Simulation summary

When Zn7S4Se3 (space group R3m) (43% unlike-species pairs, R3m ordering) is calculated with Stillinger-Weber (force field), the energy relative to the R3m ordering with 14% unlike pairs is 2.359 meV/atom.